Computed values

Within r2SCAN, orthorhombic LuCrB4 (lutetium chromium boride) (Pbam) is found to have a d(log moment)/d(log volume) of 2.31 and a bulk modulus of 210 GPa.
tetragonal Fe-Ni-Sn compound Fe2Ni9Sn (P4/mmm) was studied in r2SCAN, where its d(log moment)/d(log volume) equals 0.50 and its bulk modulus equals 200 GPa.
Within r2SCAN, tetragonal Hf-Fe-Co compound Hf4FeCo3 (I4/mmm) is found to have a d(log moment)/d(log volume) of 1.82 and a bulk modulus of 155 GPa.
Within r2SCAN, cubic Laves phase NbCo2 is found to have a d(log moment)/d(log volume) of 1.22 and a bulk modulus of 211 GPa.
Within r2SCAN, orthorhombic Ag3TiF8 (silver titanium fluoride) (C222) is found to have a d(log moment)/d(log volume) of -0.04 and a bulk modulus of 24.7 GPa.
Within r2SCAN, tetragonal Ti-Mn-Rh compound TiMn2Rh3 (P4/mmm) is found to have a d(log moment)/d(log volume) of 0.29 and a bulk modulus of 184 GPa.
tetragonal Co-Zn compound CoZn8 (I4/mmm) was studied in r2SCAN, where its d(log moment)/d(log volume) equals 2.01 and its bulk modulus equals 104 GPa.
cubic Co-Rh-Pd compound Co4RhPd (F-43m) was studied in r2SCAN, where its d(log moment)/d(log volume) equals 0.35 and its bulk modulus equals 212 GPa.